- Ba2HgSb2 (Cmc21): r2SCAN meta-GGA formation energy -1.02 eV per atom
- YSc6N7 (Immm): HSE06 hybrid DFT formation energy -2.03 eV per atom
- Y3Ag2Si4 (C2/m): HSE06 hybrid DFT (remark: doubtful: it includes the strain energy of another functional's geometry) formation energy -0.66 eV per atom
- Ti2VSi2 (P4/mbm): DFT (PBEsol) formation energy -0.77 eV per atom
- Ga4As3Bi (P-43m): HSE06 hybrid DFT formation energy -0.31 eV per atom
- As2S5 (arsenic pentasulfide) (Fdd2): PET-OMat-S (machine-learned potential) formation energy -0.08 eV per atom; vs expt.: As2S5 (phase not stated): formation enthalpy -0.217 eV/atom (298 K)
- CaMgP2Te5Se (P1): rev-vdW-DF2 formation energy -0.47 eV per atom
- Ag2GaAl4 (R-3m): SevenNet-0 (machine-learned potential) formation energy -0.03 eV per atom
- HfSc3Ge4Sb4 (I4mm): DFT (PBEsol) formation energy -0.57 eV per atom
- Mo5Pt4 (I4/mmm): PET-OMAD-S (machine-learned potential) formation energy -0.23 eV per atom
- YHfIr2 (P4/mmm): DFT (PBEsol) formation energy -0.88 eV per atom
- Mg4ScSe5 (I4/mmm): r²SCAN+SOC (remark: doubtful: it includes the strain energy of another functional's geometry) formation energy -1.50 eV per atom
- Ca2Mg10AlGa3 (C2): DFT (PBEsol) formation energy -0.15 eV per atom
- Hf3TiSe8 (R-3m): r²SCAN+D3(BJ) formation energy -1.48 eV per atom
- In4GaAs2Sb3 (Imm2): HSE06 hybrid DFT (remark: doubtful: it includes the strain energy of another functional's geometry) formation energy -0.25 eV per atom
- MgGa6Al (P4/mmm): HSE06 hybrid DFT formation energy 0.00 eV per atom
- Ga5NPAs3 (Cm): DFT (PBEsol) formation energy -0.27 eV per atom
- Co2Pd2Ni (I4mm): MACE-MPA-0 (machine-learned potential) formation energy 0.00 eV per atom
- HfS3 (hafnium trisulfide) (P21/m): vdW-DF2 formation energy -1.36 eV per atom
- In2Sb4Te9 (Cm): r²SCAN+D3(BJ) formation energy -0.22 eV per atom
- FrMnBr3 (P63/mmc): HSE06 hybrid DFT (remark: not the ground state) formation energy -1.64 eV per atom
- Mn4FeAl5 (P4/mmm): HSE06 hybrid DFT (remark: doubtful: it includes the strain energy of another functional's geometry) formation energy 0.05 eV per atom
- MgCd3Ge2 (Pn-3m): r2SCAN meta-GGA formation energy -0.02 eV per atom
- Y3Ru2Ni (P4/mmm): r2SCAN meta-GGA formation energy -0.36 eV per atom